Simulation summary

compound & symmetry & system & theory & remark & Fermi velocity averaged over the Fermi surface [×10⁵ m/s] \\
\hline
AgSr & No. 62 & r2SCAN structure, axes b < c < a & r2SCAN & - & 5.39 \\
La3Pd4Zn4 & No. 71 & r2SCAN structure, axes a < b < c & r2SCAN + spin-orbit coupling & - & 4.82 \\
fcc nickel hydride & - & r2SCAN structure & PBEsol & - & 4.70 \\
Au2Ca & No. 74 & r2SCAN structure, axes a < b < c & PBEsol & - & 8.74 \\
hafnium lead carbide MAX phase & - & r2SCAN structure & PBEsol & - & 7.14 \\
SrIrP & P213 & r2SCAN structure & HSE06 & - & 6.01 \\
AuIn2Na & No. 63 & r2SCAN structure, axes a < c < b & PBEsol & - & 8.48 \\
Bi3In4Pb & No. 140 & r2SCAN structure & r2SCAN + spin-orbit coupling & without dispersion, so weakly bound layers or chains may lie too far apart & 4.19 \\